compound & symmetry & theory & remark & absorption threshold for vertical transitions at α = 1 μm⁻¹ [eV] & theoretical E$_{onset}$ − E$_g$ [eV] & absorption threshold for vertical transitions at α = 10 μm⁻¹ [eV] & direct absorption coefficient at 589 nm [per μm] & maximum theoretical PV efficiency for a 0.5-micrometer-thick absorber (direct absorption only) [%] \\
\hline
trigonal TlSb(SO$_4$)$_2$ & P$\bar{3}$ & r2SCAN shifted to the HSE06 gap + spin-orbit coupling & - & 5.04 & 0.07 & 5.06 & 0.00 & 0.0 \\
Rb2NpBr2Cl4 & I4/mmm & r2SCAN+rVV10 shifted to the HSE06 gap & - & 3.74 & 0.12 & 4.94 & 0.00 & 0.2 \\
sodium thallium thulium fluoride (NaTl₂TmF₆) & C2/m, monoclinic & r2SCAN shifted to the HSE06 gap & 4f levels left out & 5.57 & 0.01 & 5.80 & 0.00 & 0.0 \\
orthorhombic NiFeGaO$_4$ & Imma & r2SCAN+U shifted to the HSE06 gap & - & 3.30 & 0.25 & 3.56 & 0.00 & 2.1 \\
monoclinic Ca$_4$YbO(BO$_3$)$_3$ & Cm & r2SCAN shifted to the HSE06 gap & - & 4.77 & 0.09 & 10.13 & 0.00 & 0.0 \\
hexagonal La$_3$CuGeS$_7$ & P6$_3$ & r2SCAN shifted to the HSE06 gap & - & 3.12 & 0.41 & 3.44 & 0.00 & 3.2 \\
triclinic Fr$_2$CuCr$_4$O$_{14}$·2H$_2$O & P$\bar{1}$ & r2SCAN+U shifted to the HSE06 gap & - & 4.45 & 0.64 & 5.02 & 0.00 & 0.0 \\
monoclinic In$_2$TiF$_8$ & C2/m & r2SCAN+U+rVV10 shifted to the HSE06 gap & - & 3.11 & 0.14 & 3.74 & 0.00 & 3.2 \\
monoclinic C$_{16}$H$_{18}$N$_4$S$_2$ & P2$_1$/c & r2SCAN+rVV10 shifted to the HSE06 gap & - & 3.07 & 0.04 & 3.77 & 0.00 & 2.1 \\
C10H5Ag2N3O4 & Cc & r2SCAN+rVV10 shifted to the HSE06 gap & - & 3.38 & 0.13 & 3.63 & 0.00 & 1.9 \\
γ-Na$_2$BeF$_4$ & - & r2SCAN shifted to the HSE06 gap & - & 9.42 & 0.28 & 9.90 & 0.00 & 0.0 \\
monoclinic Sr$_2$CaI$_6$ & C2/m & r2SCAN+rVV10 shifted to the HSE06 gap & - & 5.24 & 0.69 & 5.44 & 0.00 & 0.0 \\